## ullmannite nickel antimony sulfide(001) slab, 5.9 Å film
DFT (PBEsol) results
N(E) within ~0.2 eV of E_F: 0.618 states/eV per atom

## Mn3Fe3SbP2 (space group P-6)
r2SCAN meta-GGA results
density: 7.470 g/cm3
avg. NN distance r_NN: 2.356 Å
lattice constant a: 6.376 Å
lattice parameter c: 3.259 Å
average bond length from P to its 9 closest atoms: 2.375 Å
average bond length from Sb to its 9 closest atoms: 2.640 Å

## monoclinic Cr3Te4(110) slab, 11.2 Å film
DFT (PBE) results
remark: doubtful: it includes the strain energy of another functional's geometry
surface formation energy: 0.44 J m-2

## Ag3Zn(111) slab (space group Pm-3m), 11.5 Å film
PET-MAD-S 1.6 (machine-learned potential) results
surface formation energy: 0.89 J m-2

## MoWO4 (space group Pc)
PET-OMAD-S (machine-learned potential) results
bulk elastic modulus: 274 GPa

## MgZn3O4 (space group Pm-3m)
DFT (PBE) results
static dielectric constant ε_0: 23.0

## HfZrSnSe6, two-dimensional structure
HSE06@PBE results
ionization potential: 6.18 eV

## GeSi4C5 (space group P3m1), aluminum at the silicon position (site 2 of 4), 1 in 16
optB88-vdW results
remark: doubtful: it includes the strain energy of another functional's geometry
substitution energy E_sub: 1.12 eV

## TiPtSi2 (space group Pmn21)
PET-MAD-S 1.6 (machine-learned potential) results
formation energy from the elements: -0.59 eV per atom

## TaC, (001) film, about 11 Å thick, with V for the outermost Ta
optB88-vdW results
electron work function: 4.64 eV

## MgCoO2 (space group Pmn21), (100) surface, 8.2 Å film
r2SCAN meta-GGA results
remark: not the ground state; doubtful: it includes the strain energy of another functional's geometry
surface formation energy: 1.32 J m-2

## lanthanum yttrium oxide (space group P2/m)
vdW-DF results
remark: doubtful: it includes the strain energy of another functional's geometry
formation energy from the elements: -3.79 eV per atom